an O vacancy near the interface of SiO2 on 4H-SiC(11-20), 3.0 Å into the amorphous SiO2 from interface 2, at a site bonded to 2 Si by HISS (remark: one site in one model; a metastable level in HSE06; the same calculation in HSE06 missed its lab check) -> thermodynamic charge-state transition energy (+2/+1) measured from the valence band top of 4H-SiC 1.05 eV